{"formula": "Al4In2PAs5", "sg": "#6", "xc": "WC", "electron effective mass [m_0]": 0.09}
{"formula": "Y3InGa3AlN8", "sg": "#6", "xc": "PBE", "electron effective mass [m_0]": 0.22}
{"formula": "ordered WTe0.5S0.5Se", "sg": "#6", "xc": "r2SCAN", "remark": "doubtful", "electron effective mass [m_0]": 0.57}
{"formula": "Ba4ICl7", "sg": "Pm", "xc": "PBEsol", "electron effective mass [m_0]": 0.66}
{"formula": "Rb4WSeO6", "sg": "#143", "xc": "LDA", "remark": "doubtful", "electron effective mass [m_0]": 6.63}
{"formula": "ordered Mg0.5Cd0.25Zn0.25O", "sg": "#8", "xc": "PBE", "electron effective mass [m_0]": 0.22}
{"formula": "ordered In0.5Al0.5BP2", "sg": "#38", "xc": "r2SCAN", "electron effective mass [m_0]": 0.51}
{"formula": "ordered Ga0.5Al0.5P0.5Sb0.5", "sg": "#160", "xc": "PBE", "remark": "doubtful: the gap is so narrow that the bands may be inverted", "electron effective mass [m_0]": 0.14}
{"formula": "CdI2-type GeI2", "sg": "P-3m1", "xc": "LDA", "electron effective mass [m_0]": 0.27}
{"formula": "La8O4Se3S5", "sg": "P1", "xc": "PBEsol+D3(BJ)", "remark": "doubtful", "electron effective mass [m_0]": 1.35}
{"formula": "cubic perovskite barium titanate", "xc": "PBEsol", "electron effective mass [m_0]": 0.57, "lab value": "BaTiO3 (P4mm): electron mass = 6.5 m_e"}
{"formula": "ScTi2TaO8", "sg": "#82", "xc": "PBEsol", "remark": "doubtful", "electron effective mass [m_0]": 1.24}
{"formula": "ordered W0.5Mo0.5SSe", "sg": "#8", "xc": "TPSS", "remark": "doubtful", "electron effective mass [m_0]": 0.58}
{"formula": "ordered GaAlSe1.5S1.5", "sg": "#8", "xc": "PBE", "electron effective mass [m_0]": 0.18}
{"formula": "Al2Ga4P2As3Sb", "sg": "#8", "xc": "SCAN", "electron effective mass [m_0]": 0.14}
{"formula": "indium monosulfide", "sg": "#194", "xc": "rev-vdW-DF2", "electron effective mass [m_0]": 0.13, "lab value": "InS (orthorhombic, Pnnm): electron mass = 0.4 m_e"}